DFT results

DFT-r2SCAN gives the (101) surface of TaAl3 in I4/mmm (D022 structure, 17.5 Å slab, with a stepped cut in a cell of 5.04 × 7.40 Å at 73°) (remark: r2SCAN probably overstates the clean faces' magnetism) an E$_{vac}$ − E$_{F}$ of 4.38 eV. In the lab, TaAl3 (phase not stated) shows a work function of 3 eV (1500 K, approximate).

DFT-r2SCAN gives (111) cleavage through a layer of substitutional Pb on Rh sites in cubic rhodium in Fm$\bar{3}$m, #225 (4.0 Pb per nm² or 1 per 4 primitive cells of the plane, neutral cell, cut between atomic planes 2.19 Å apart, with Pb on the relaxed surface after cleaving) (remark: r2SCAN probably overstates the clean faces' magnetism) an E$_{vac}$ − E$_{F}$ (of the face with Pb) of 4.33 eV.

DFT-r2SCAN gives decohesion at a (111) layer of interstitial carbon atoms in cubic cobalt disilicide in Fm$\bar{3}$m, #225 (fluorite-type structure, 2.05 C per nm² or 1 per 4 primitive cells of the plane, neutral cell, cut between atomic planes 1.53 Å apart, with Si outermost on both sides, with C on the relaxed surface after cleaving) an E$_{vac}$ − E$_{F}$ (of the face with C) of 4.77 eV.

DFT-PBEsol gives the (11-29) surface of Ti in P63/mmc (unreconstructed, vicinal to (0001)) (remark: not checked against measurements) an E$_{vac}$ − E$_{F}$ of 3.75 eV. In the lab, Ti (phase not stated) shows a work function of 4.16 eV (thermal work function, thermionic).

DFT-PBEsol gives cleavage through a sheet of Al on Fe sites in the (100) plane of Fe in Im-3m (3.22 Al per nm² or 1 per 4 primitive cells of the plane, neutral cell, cut between atomic planes 1.39 Å apart, with Al on the relaxed surface after cleaving) an E$_{vac}$ − E$_{F}$ (of the face with Al) of 4.04 eV.

DFT-r2SCAN predicts that (111) cleavage through a layer of substitutional Sn on Cu sites in cubic copper in Fm$\bar{3}$m, #225 (2.01 Sn per nm² or 1 per 9 primitive cells of the plane, neutral cell, cut between atomic planes 2.06 Å apart, with Sn on the relaxed surface after cleaving) has an E$_{vac}$ − E$_{F}$ (of the face with Sn) of 4.72 eV.

DFT-r2SCAN predicts that the (100) surface of NiSi2 in Fm-3m (fluorite-type structure, 16.2 Å slab, with a stepped cut in a cell of 5.38 × 5.38 Å) has an E$_{vac}$ − E$_{F}$ of 4.79 eV. Experimentally, NiSi2 (Fm-3m) has a work function of 5.03 eV.

LDA on rescaled PBEsol geometries gives the (311) facet of cubic tungsten in Im$\bar{3}$m, #229 (unreconstructed, vicinal to (211)) (remark: not checked against measurements) an E$_{vac}$ − E$_{F}$ of 4.38 eV. In experiments on the (311) surface of W (Im-3m), the work function is 4.5 eV (bcc, single crystal, (311) face, probe-hole field emission microscopy).

DFT-r2SCAN predicts that (10$\bar{1}$0) cleavage through a layer of substitutional P on N sites in hexagonal tantalum nitride in P$\bar{6}$m2, #187 (WC-type structure, 2.95 P per nm² or 1 per 4 primitive cells of the plane, neutral cell, cut between atomic planes 1.70 Å apart, with N outermost on one side and Ta on the other, with P on the relaxed surface after cleaving) (remark: r2SCAN probably overstates the clean faces' magnetism; the clean faces are a reconstruction, which may need heat to form) has an E$_{vac}$ − E$_{F}$ (of the face with P, on the side cut with Ta outermost) of 4.59 eV.

DFT-PBEsol predicts that the (7 $\bar{1}$ 1) face of cubic platinum in Fm$\bar{3}$m, #225 (unreconstructed, vicinal to (100)) (remark: not checked against measurements) has an E$_{vac}$ − E$_{F}$ of 5.74 eV.

DFT-PBEsol predicts that the (650) facet of cubic iridium in Fm$\bar{3}$m, #225 (unreconstructed, vicinal to (110)) (remark: not checked against measurements) has an E$_{vac}$ − E$_{F}$ of 5.02 eV. In the lab, Ir (fcc, Fm-3m) shows a work function of 5.3 eV (polycrystal).